| compound | space group | case | functional | remark | surface energy per unit area [J m⁻²] |
|---|---|---|---|---|---|
| NbTi (110) surface | Pm$\bar{3}$m, no. 221 | film 4.6 angstroms in thickness | HSE06 hybrid DFT | doubtful: it includes the strain energy of another functional's geometry | 1.93 |
| Al$_4$Fe$_3$ (100) surface | I4/mmm, no. 139 | film 7.4 angstroms in thickness | HISS | doubtful: it includes the strain energy of another functional's geometry | 1.60 |
| PtTi (110) surface | P4/mmm, no. 123 | film 13.8 angstroms in thickness | HSE06 hybrid DFT | doubtful: it includes the strain energy of another functional's geometry | 2.35 |
| InGa2BAs4 | R3m | (11-20) surface, 5.9 Å film | r2SCAN meta-GGA | - | 0.47 |
| CaY8 | I4/mmm | (110) surface, 7.5 Å film | r2SCAN meta-GGA | - | 1.08 |
| HgCs$_2$Br (001) surface | Cmcm, no. 63 | film 10.3 angstroms in thickness | PET-MAD-S 1.6 (machine-learned potential) | - | 0.21 |
| MgAgCl3 | P21/m | (010) surface, 13.0 Å film | HSE06 hybrid DFT | doubtful: it includes the strain energy of another functional's geometry | 0.19 |
| Sn$_2$GeSiO$_8$ (100) surface | Imm2, no. 44 | film 9.7 angstroms in thickness | rigid-ion Morse (force field) | - | 1.53 |
| GaAuAg$_2$F$_6$ (010) surface | C2/m, no. 12 | film 4.3 angstroms in thickness | GGA-PBEsol | - | 0.28 |
| ordered Zr$_2$Ge$_{0.5}$Si$_{0.5}$ (101) surface | P4/mcc, no. 124 | film 6.2 angstroms in thickness | HSE06 hybrid DFT | doubtful: it includes the strain energy of another functional's geometry | 2.09 |
| ordered PbS₀.₂₅Se₀.₂₅Te₀.₅ | Cm, no. 8 | (010) surface plane, d_slab = 6.6 Å | GGA-PBEsol | - | 0.47 |
| Ni$_5$Fe (110) surface | P4/mmm, no. 123 | film 6.9 angstroms in thickness | WC | doubtful: it includes the strain energy of another functional's geometry | 2.63 |